Calculated properties

HSE06 on r2SCAN geometries predicts that a Ga atom (bonded to 5 O; 3.72 Å from the defect) at an O vacancy (charge 0; the missing O was bonded to 1 In and 2 Ga; nearest metals Ga at 1.6 Å, In at 1.7 Å, Ga at 2.5 Å, Zn at 3.0 Å and Ga at 3.5 Å) in InGaZnO4 (amorphous, low density, 5.53 g/cm³) (remark: such values missed their lab check; a learned potential made the glass) has a ⁷¹Ga quadrupolar coupling constant C_Q of -19.5 MHz.
LAK on r2SCAN geometries predicts that a Ga atom (bonded to 6 O; 3.99 Å from the defect) at an O vacancy (charge 0; the missing O was bonded to 3 Ga; nearest metals Ga at 1.2 Å, Ga at 1.9 Å, Ga at 2.5 Å, Ga at 3.3 Å and Ga at 3.4 Å) in am-Ga2O3 (remark: such values missed their lab check; a learned potential made the glass; includes a lasting rearrangement of the glass) has a ⁷¹Ga quadrupolar coupling constant C_Q of -18.7 MHz.